Calculated properties

[hybrid DFT (HSE06)] F occupying the oxygen site in a-InGaZnO4 cooled from the melt at 3 K/ps, EF at the CBM, chemical potentials referenced to ½F2 and ½O2 (remark: a learned potential made the glass; not checked against measurements; some sites trap no further electrons; some of its traps are shallow in r2SCAN, and may ionise in a larger cell): site-to-site variation (standard deviation) of ΔHf for the defect with charge -1 = 0.58 eV